Rh2PdAuNi4Ge4 (I4mm) | PET-OMAD-S (machine-learned potential) | average volume per atom: 13 A^3/atom
Co4Pt3Ni (C222) | LDA | magnetization M: 1.1 Bohr magnetons per atom
Ta2AlLaO8 (P2/m) | PBEsol | theoretical minimum direct band gap: 2.475 eV
Co2LaB2 (Fddd) | r²SCAN | EPC constant λ: 0.366 | mean free path of electrons at 300 K: 5.321 nm
NiYLiSi (F-43m), at the lattice parameters of LiYPdSi | LDA | theoretical energy gap: 0.6 eV
Sr4Sb2O (I4mm) | WC | electron effective mass m*: 0.20 m0
CrB-type YGe (Cmcm) | LDA | E_f: -1.0 eV/atom
Al7Ti (P2/m) | HSE06 (remark: doubtful) | density of states N(E) averaged over approximately EF ± 0.2 eV: 0.412 states/eV per atom
Ga2MgSiN4 (I-42m), under biaxial strain of +3% in the (001) plane | r²SCAN (remark: without LO-TO splitting) | maximum zone-center phonon frequency (no LO-TO splitting): 797 cm⁻¹
Cd4RbP2As (R-3m), (0001) in-plane biaxial strain of +1.5%, no out-of-plane cell relaxation | MACE-MPA-0 (machine-learned potential) | total energy per atom referenced to zero strain: 3.777 meV/atom | half-trace of the in-plane stress tensor (compression negative): 1.450 GPa
AgHg2InSe4 (I-42m), -3% biaxial strain in the (001) plane | rev-vdW-DF2 | total energy per atom referenced to zero strain: 5.479 meV/atom | half-trace of the in-plane stress tensor (compression negative): -1.013 GPa
ScBiSbInO6 (R3), at 8 gigapascals | PBEsol (remark: without LO-TO splitting) | maximum zone-center phonon frequency (no LO-TO splitting): 675 cm⁻¹
BiIn4Sb3 (P-43m), uniaxial [001] strain of +1.6% | MACE-MPA-0 (machine-learned potential) | min. optical phonon freq. at Γ (imag. as negative): 37.35 cm⁻¹
hafnium(IV) oxide (P4_2/nmc) | PBEsol (remark: doubtful: two programs disagree under PBEsol) | static dielectric constant κ: 82; vs expt.: HfO2 (phase not stated): static permittivity = 25 (gate dielectric)
BiCa3BaTe2Br (Immm) | r²SCAN | mh* (harmonic average over directions): 0.319 m0 | maximum zone-centre phonon frequency ω_max of the modelled cell: 166.5 cm⁻¹ | ΔE_mix vs. I4/mmm Ba4BiTe2Br and I4/mmm Ca4BiTe2Br: 42.69 meV/atom
AlInPSb (Pmm2), at 3 gigapascals | PET-OMat-S (machine-learned potential) | average volume per atom: 27 A^3/atom